| Crystal | Symmetry | System | Method | Remark | VBM depth below vacuum [eV] |
|---|---|---|---|---|---|
| (110) Bi3InSe6 surface | Cmc21 | slab thickness = 8.9 Å | HSE12s | - | 6.01 |
| K2SrCd2O4 | C2/m | (010) surface, 5.6 Å film | r²SCAN | - | 3.97 |
| SrMoO4 | Cmcm | (100) surface, 7.6 Å film | r²SCAN | - | 7.77 |
| AgSbS2 | P2/c | (001) surface, 5.4 Å film | GGA-PBEsol | - | 5.04 |
| (100) AgCd2AlSe4 surface | I-42m | slab thickness = 6.0 Å | HSE | - | 6.36 |
| ordered PtSe1.5Te0.5 | - | nanosheet | r2SCAN+D3(BJ) | - | 5.43 |
| (100) CaAg2SiSe4 surface | I222 | slab thickness = 3.5 Å | HISS | - | 6.67 |
| cubic Rb3Bi | Fm-3m | (110) surface, 9.5 Å film | MS-PBEl | - | 2.48 |
| alpha-cristobalite GeO2 | P41212 | (001) surface, 9.0 Å film | r2SCAN+D3(BJ) | - | 8.34 |
| (010) Rb2CdZn2S4 surface | C2/m | slab thickness = 5.8 Å | r²SCAN | - | 3.84 |
| (11-20) In3Al2P4Sb surface | R3m | slab thickness = 8.3 Å | GGA-PBEsol | - | 5.14 |
| CrS2 | R3m | sheet, 1 layer | rMGGAC | - | 6.21 |
| HfS2Br2 | - | nanosheet | r²SCAN | - | 6.35 |
| Mo2SSe2Te | Cm | nanosheet, 2L | mTASK | doubtful | 5.13 |
| TiMo4S8Se2 | - | sheet | HSE | doubtful | 6.02 |
| W2SeTe3 | Cm | sheet, 2 layers | rVV10 | doubtful | 4.54 |